Computed values

At the PBEsol level, SnGe2SiO8 (Pm, #6) shows a formation energy of -1.94 eV/atom.
According to PW91, YAlIn2N4 (Cmmm, #65) has a formation energy of -0.71 eV/atom.